According to r²SCAN+rVV10, the reaction O-H* + HfI4 → O-HfI3* + HI (first ligand exchange) on OH-terminated α-cristobalite SiO2(101), 4.9 single SiOH/nm² (1.63 nm² cell) (remark: not checked against measurements) has a ΔE_ads before reaction (negative if bound) of -1.05 eV, a reaction energy from separated reactants to separated products of -0.35 eV, an energy of reaction from isolated reactants to isolated products, at the best site identified of -0.75 eV, a reaction energy excluding product desorption (separated reactants to adsorbed products) of -0.80 eV and an E_des (product) of 0.44 eV.

According to r²SCAN+rVV10, the reaction SiH3CH3(g) → SiH2CH3* + H* (dissociative adsorption) at the two atoms of the upper terrace's last dimer (bare Si and bare Si) on clean Si(001)-(2×1) with rebonded SB steps (4.73 nm² cell) (remark: not checked against measurements; a structure isn't fully relaxed; the steps were kept buckled, though a level form with spins is lower in some methods) has a ΔE_ads before reaction (negative if bound) of -0.41 eV.

According to r²SCAN+rVV10, the reaction Ge2H6(g) → Ge2H5* + H* (dissociative adsorption) at neighbouring atoms of two dimers in one row (bare Ge and bare Ge) on clean Si(001)-(2×1) (2.36 nm² cell) (remark: not checked against measurements) has a ΔE_ads before reaction (negative if bound) of -0.66 eV, a reaction energy ΔE, separated reactants → product of -1.86 eV and a ΔE_rxn from the separated reactants to the product, at the most favourable site found of -2.02 eV.